Simulation summary

According to r2SCAN meta-GGA, Ga2 O4 Sr1 in Ama2 has an energy separation ΔE to the next valence band of 0.19 eV.

At the r2SCAN+rVV10 level, Li3 Na1 Se4 Ti1 in P-43m shows an energy separation ΔE to the next valence band of 0.00 eV.

According to r2SCAN+rVV10, Ba5 P6 Sn2 in Pbam has an energy separation ΔE to the next valence band of 0.00 eV.

According to r2SCAN+rVV10, ordered Rb0.5K0.5SnBr3 in R3 has an energy separation ΔE to the next valence band of 1.22 eV.

According to r2SCAN meta-GGA, CsPb(BF4)Cl2 in P-4m2 has an energy separation ΔE to the next valence band of 1.16 eV.

At the r2SCAN+rVV10 level, anti-CdCl2-type Cs2O in R-3m shows an energy separation ΔE to the next valence band of 0.15 eV.

At the r2SCAN+rVV10 level, Ce1 P2 S6 in P42/m shows an energy separation ΔE to the next valence band of 0.00 eV.

According to r2SCAN meta-GGA, K3NaV2O7 in C2/m has an energy separation ΔE to the next valence band of 0.01 eV.

At the r2SCAN+rVV10 level, K2 Tb1 Te4 Tm1 in P2/m shows an energy separation ΔE to the next valence band of 0.00 eV.

According to r2SCAN+rVV10, Rb2PbTh2Te6 in C2/m has an energy separation ΔE to the next valence band of 0.12 eV.

At the r2SCAN+rVV10 level, Cu3 Na1 Te4 Ti1 in P-43m shows an energy separation ΔE to the next valence band of 0.00 eV.

According to r2SCAN meta-GGA, Mo2 Na1 O8 Tl3 in P-3m1 has an energy separation ΔE to the next valence band of 0.88 eV.

According to r2SCAN+rVV10, Au1 K2 Sb1 in Cmcm has an energy separation ΔE to the next valence band of 0.55 eV.

At the r2SCAN meta-GGA level, Al2 O5 Sr2 in Ima2 shows an energy separation ΔE to the next valence band of 0.35 eV.

At the r2SCAN+rVV10 level, NaTl2IrCl6 in Fm-3m shows an energy separation ΔE to the next valence band of 0.00 eV.

At the r2SCAN meta-GGA level, Mo4 Na2 O13 in P-1 shows an energy separation ΔE to the next valence band of 0.00 eV.

At the r2SCAN meta-GGA level, Ca1 Hf1 O6 Te1 in P-31c shows an energy separation ΔE to the next valence band of 0.00 eV.

According to r2SCAN+rVV10, Rb1 S5 Tl1 in Cm has an energy separation ΔE to the next valence band of 0.38 eV.

According to r2SCAN meta-GGA, Ba1 O8 V2 Zr1 in P-3m1 has an energy separation ΔE to the next valence band of 0.12 eV.

At the r2SCAN meta-GGA level, Ag3 Ca2 O6 Ta1 in C2/m shows an energy separation ΔE to the next valence band of 0.00 eV.

According to r2SCAN+rVV10, S1 Se1 Si1 in Cmmm has an energy separation ΔE to the next valence band of 0.28 eV.

At the r2SCAN meta-GGA level, Co1 La3 O6 S3 W1 in P63/m shows an energy separation ΔE to the next valence band of 0.04 eV.

At the r2SCAN+rVV10 level, Ag1 Ba2 Br6 Li1 in P21/c shows an energy separation ΔE to the next valence band of 0.00 eV.

At the r2SCAN+rVV10 level, Br2 I4 K2 Th1 in C2/m shows an energy separation ΔE to the next valence band of 0.11 eV.